Computed values

Compound  Symmetry  System  Theory  Remark  Result
the aqueous oxidation of the Ge-H bond of GeH(GeH3)2-H (a cluster model of germanium) by H2O2  -  6 further explicit waters, etchant at 1 mol/L, one-step oxidation  B3LYP-D4/C-PCM  this method missed its lab check; B3LYP-D4 and ωB97M-V disagree, so the saddle may be misplaced; ωB97M-V's barriers for Ge and SiGe are far above those from measured etch rates  Gibbs energy rise at 25 °C (between the two points that set ωB97M-V's barrier) 121.7 kJ/mol
surface reaction Co(CO)₂(NO)_ads → Co(CO)(NO)_ads + CO_ads at the Al/Co-terminated (110) surface of CoAl  -  -  optB88-vdW//rev-vdW-DF2  the same calculation in rev-vdW-DF2 missed its lab check  activation barrier from the adsorbed reactant 0.31 eV
InCl3 adsorbed on amorphous InGaZnO4 with 6.9 OH per nm²  -  coverage 0.86 per nm², intact  r2SCAN+rVV10  partly dissociated, with a bond stretched by over 18%; one small patch, and a learned potential made the glass; the surface is metastable, as it has a lower form; a bond of the surface opens  net Bader charge on the adsorbate -0.07 e; vacuum level shift on adsorption 0.65 eV
unimolecular gas-phase decomposition of AlCl₂(NSi₂H₆) to AlCl₂ + NSi₂H₆  -  -  PBE0-D3(BJ)//ωB97X-D3(BJ)  not checked against measurements  bond dissociation energy at 0 K 4.58 eV
monoclinic hafnia  P2₁/c  substitutional C impurity at the O site, charge -2, on the O site with 4 Hf at 2.14 to 2.25 Å, atom: Hf with 6 O at 2.08 to 2.31 Å and 1 C at 2.10 Å, 2.1 Å from the defect  PBEsol ΔSCF on r2SCAN geometries  such values missed their lab check, which had only other elements; the frozen core may make Hf's shifts 10 to 20% too large  core-level Hf 4f binding-energy shift (relative to the perfect crystal) -1.37 eV
bare Ru(0001)  -  tetrakis(ethylmethylamido)hafnium adsorbed on a full inhibitor layer of pyridine (bound by pyridine → pyridine*; 2.5 per nm²), 1.57 nm² cell  optB88-vdW//r2SCAN+rVV10  not checked against measurements; the inhibitors move aside, over an unknown barrier  molecular adsorption energy (negative if bound) -0.74 eV
aqueous half-reaction [RuO2F2(H2O)] + H2O + 2 H⁺ + 2 e⁻ ⇌ [RuF2(OH)2(H2O)2]  -  -  r2SCAN-D4/SMD//B3LYP-D4 with no outer waters  the same calculation in ωB97M-V/SMD missed its lab check; the method's mean absolute error on like measurements is 0.26 V  standard reduction potential vs SHE 0.96 V
β-Si3N4(0001) with 6.0 NH2 and 6.0 NH per nm²  -  reaction N-H* + AlMe2(OiPr) → N-AlMe(OiPr)* + CH4 (first ligand exchange), 1.50 nm² cell  r2SCAN+rVV10  -  zero-point correction to the activation barrier (from the adsorbed state) -0.11 eV; zero-point correction to the transition-state energy (relative to the separated reactants) -0.08 eV; zero-point correction to the adsorption energy before reaction 0.03 eV; zero-point correction to the reaction energy (from the separated reactants to the separated products) -0.02 eV
a-In–Ga–Zn–O with cation ratio In:Ga:Zn = 3:1:1  -  O atom (bonded to 4 In; 3.47 Å from the defect) at an O vacancy (charge 0; the missing O was bonded to 2 In and 1 Ga; nearest metals Ga at 1.6 Å, In at 1.9 Å, In at 2.6 Å, In at 3.5 Å and In at 3.7 Å)  LAK on r2SCAN geometries  such values missed their lab check; a learned potential made the glass; it may ionize in a larger cell  quadrupole coupling C_Q of ¹⁷O 2.33 MHz
polar orthorhombic (Pca21) Hf0.5Zr0.5O2 with Ge on 6.25% of the cation sites  -  stress-free, one quasi-random Hf15Zr15Ge2O64 cell, single domain, axis 1 the long one and 3 along the polarization as counted from fluorite  r2SCAN+rVV10  not checked against measurements  piezoelectric constant e33 -1.77 C/m²; piezoelectric constant e31 -2.46 C/m²; piezoelectric constant e32 -1.85 C/m²; piezoelectric constant e15 -0.45 C/m²; piezoelectric constant e24 0.85 C/m²
gas-phase dissociation Sb(iPr)Cl2⁺ → SbCl2⁺ + iPr  -  -  ωB97M-V//ωB97X-D3(BJ)  not checked against measurements  dissociation energy at 0 K 1.88 eV
α-cristobalite SiO₂(101) (Si-H coverage 4.9 nm⁻²)  -  reaction Si-H* + SiMe3(NMe2) → Si-SiMe3* + HNMe2 (SiMe3(NMe2) = (dimethylamino)trimethylsilane), 1.63 nm² cell  r2SCAN+rVV10  not checked against measurements  reaction energy (from the separated reactants to the adsorbed products) 0.34 eV; reaction energy (from the separated reactants to the separated products) 0.52 eV; desorption energy of the gaseous product 0.18 eV
Ti(0001) slab with a single Br-for-Ti substitution at 2.2 Å depth  -  -  r2SCAN+rVV10 on rescaled rev-vdW-DF2 geometries  the same calculation in rev-vdW-DF2 missed its lab check on pure metals; magnetic, but relaxed without spin  substitution energy (Br taken from gaseous HBr minus ½ H2, Ti returned to solid Ti) 1.10 eV; segregation energy (from the like site 4.5 Å deep, negative if this site is favored) 0.11 eV
reaction CH₃C(O)OOH + [SiH₂(OH)(BH₃)]⁻ = CH₃COOH + [SiH₂(OH)(OBH₃)]⁻ (aqueous, as written)  -  undissociated molecules at 1 mol/L in pure water, no explicit solvent  DLPNO-CCSD(T)/CBS//B3LYP-D4 plus ωB97M-V/SMD solvation  checked against only a few measurements  Gibbs energy of reaction at 25 °C -489.8 kJ/mol
monoclinic zirconium dioxide  -  substitutional Re impurity at the Zr site, net spin 0 μB at charge +3 and 1 μB at charge +2  DD-r2SCAN  the host also self-traps holes; such values missed their lab check  emission width at 0 K (hole capture at charge +2) 0.51 eV
pristine TiN (100) facet  -  C atom (bonded to H and 2 C) of intact adsorbed hexafluoroacetylacetone (enol), coverage 0.86 per nm²  r2SCAN ΔSCF on r2SCAN+rVV10 geometries  not checked against measurements; at best metastable, as a reacted form is lower  core-level C 1s binding-energy shift (relative to C bonded to H and 2 C in gaseous Hhfac, after adding the adsorbate-free surface's work function) -4.21 eV; initial-state part of the C 1s shift (relative to C bonded to H and 2 C in gaseous Hhfac, after adding the adsorbate-free surface's work function) -1.51 eV; final-state (screening) part of the C 1s shift (relative to C bonded to H and 2 C in gaseous Hhfac, after adding the adsorbate-free surface's work function) -2.70 eV
Zn-doped m-Hf₀.₅Zr₀.₅O₂ (P21/c), 3.12 cat% Zn, with 1.56% compensating O vacancies  -  clamped to the polar phase's (001) plane at +2% biaxial strain, in its own lowest orientation, one quasi-random Zr16Hf15ZnO63 cell  r2SCAN+rVV10  -  effective coordination number of Zn 5.3; mean bond length of Zn 2.109 Å; effective coordination number of Hf 6.6; mean bond length of Hf 2.122 Å; effective coordination number of Zr 6.6; mean bond length of Zr 2.135 Å
the gas-phase dissociative ionization e⁻ + FeCp(SiH3)(CO)2 → Fe(SiH3)(CO)2⁺ + Cp + 2 e⁻  -  -  B2GP-PLYP-D3(BJ)//ωB97X-D3(BJ)  not checked against measurements; the double hybrid and the other functionals disagree  thermochemical threshold energy at 0 K 12.92 eV
reaction of the F⁻ anion with Ge(GeH₃)₂(OH)–SiH₃ (model compound for SiGe) that cleaves the Ge–Si linkage in water  -  3 further explicit waters, etchant at 1 mol/L, direct path with no adduct  r2SCAN-D4/SMD//B3LYP-D4  this method missed its lab check; the change with temperature is unreliable; ωB97M-V's barriers for Ge and SiGe are far above those from measured etch rates  log10 of the Eyring rate per bond in s⁻¹ (80 °C, 1 mol/L of etchant) -8.9
I/PtSi(011), Si-terminated, axes b < a < c  -  1.58 nm² cell  rev-vdW-DF2  not checked against measurements  mean formation energy per adsorbate (7.6 per nm², against I2(g)) -1.20 eV; mean formation energy per adsorbate (10.1 per nm², against I2(g)) -0.77 eV
P21/c-phase Hf₀.₅Zr₀.₅O₂ with 6.25% of the cation sites taken by Sc and 3.12% of the anion sites taken by F  -  stress-free, one quasi-random Hf15Zr15Sc2O62F2 cell  HSE06  -  mean static permittivity (at fixed strain) 17.7; lowest principal static permittivity (at fixed strain) 15.1; middle principal static permittivity (at fixed strain) 18.4; highest principal static permittivity (at fixed strain) 19.6
formation of the CHFBr⁺/Br⁻ ion pair in electron collisions with free CHFBr₂ molecules  -  -  B2GP-PLYP-D3(BJ)//ωB97X-D3(BJ)  not checked against measurements  thermochemical threshold energy at 0 K 7.75 eV
A7 phosphorus  R3̄m  r2SCAN structure  LAK  without dispersion, so weakly bound layers or chains may lie too far apart  ballistic conductance per area (across the (0001) plane) 0.116 ×10¹⁵ S/m²; ballistic conductance per area (across the (10-10) plane) 0.149 ×10¹⁵ S/m²; ballistic conductance per area (across the (11-20) plane) 0.152 ×10¹⁵ S/m²; ballistic conductance per area (across the (10-11) plane) 0.149 ×10¹⁵ S/m²
removal of one fluorine atom from an isolated SbF₂Br molecule to leave SbFBr  -  -  B2GP-PLYP-D3(BJ)//ωB97X-D3(BJ)  not checked against measurements  bond dissociation energy at 0 K 4.71 eV